DFT results

We ran HSE06 on r2SCAN geometries on a Ga atom (bonded to 4 O; 3.30 Å from the defect) at an O vacancy (charge +2; the missing O was bonded to 3 In and 1 Ga; nearest metals In at 2.1 Å, Ga at 2.3 Å, In at 2.5 Å, In at 3.0 Å and Ga at 3.3 Å) in amorphous InGaZnO4 (remark: such values missed their lab check; a learned potential made the glass; includes a lasting rearrangement of the glass) and found that its ⁷¹Ga NMR quadrupolar coupling parameter C_Q is 25.1 MHz.
When a Ga atom (bonded to 5 O at 1.83 to 2.06 Å) in amorphous Ga2O3 (defect-free, quenched sample 3) is calculated with r2SCAN with semicore states (remark: such values missed their lab check; a learned potential made the glass), the ⁷¹Ga NMR quadrupolar coupling parameter C_Q is -12.0 MHz.